Calculations on TiRhZn in P6₃/mmc with r2SCAN meta-GGA yield a mass density of 8.33 g/cm3, an energy relative to the most stable decomposition products of 132 meV atom⁻¹, an atomisation energy per atom of 4.40 eV per atom and a total density of states (TDOS) at E_F of 0.80 per eV per atom.
Calculations on Mn₃Cu in C2/m with r2SCAN meta-GGA yield a mass density of 6.88 g/cm3, an energy relative to the most stable decomposition products of 55 meV atom⁻¹, an atomisation energy per atom of 3.43 eV per atom and a total density of states (TDOS) at E_F of 0.33 per eV per atom.
With r2SCAN meta-GGA, we obtain for Hf₂Ti₃Ga₄ in P2₁/c a mass density of 8.32 g/cm3, an energy relative to the most stable decomposition products of -10 meV atom⁻¹, an atomisation energy per atom of 4.80 eV per atom and a total density of states (TDOS) at E_F of 0.56 per eV per atom.
Calculations on NaRe2O6 in Fm-3m with r2SCAN meta-GGA yield a mass density of 7.49 g/cm3, an energy relative to the most stable decomposition products of 29 meV atom⁻¹, an atomisation energy per atom of 5.53 eV per atom and a total density of states (TDOS) at E_F of 0.25 per eV per atom.
Calculations on TiTaSe₄ in P2/m with optB86b-vdW yield a mass density of 6.93 g/cm3, an energy relative to the most stable decomposition products of 1 meV atom⁻¹ and a total density of states (TDOS) at E_F of 0.42 per eV per atom.
Calculations on Zr₄InC₂Sb in P6̄m2 with r2SCAN meta-GGA yield a mass density of 7.13 g/cm3, an atomisation energy per atom of 6.23 eV per atom and a total density of states (TDOS) at E_F of 0.345 per eV per atom.
Calculations on Hf3Ru3SiP2 in P-62m with r2SCAN meta-GGA yield a mass density of 11.37 g/cm3, an energy relative to the most stable decomposition products of -39 meV atom⁻¹, an atomisation energy per atom of 6.63 eV per atom and a total density of states (TDOS) at E_F of 0.45 per eV per atom.
In the lab, Ag2CdGeS4 (Pmn21) shows a density of 4.8334 g/cm³ (orthorhombic, Pmn2_1, X-ray density). With r2SCAN meta-GGA, we obtain for Ag2CdGeS4 in Pmn21 a mass density of 4.77 g/cm3, an energy relative to the most stable decomposition products of -10 meV atom⁻¹ and an atomisation energy per atom of 3.24 eV per atom.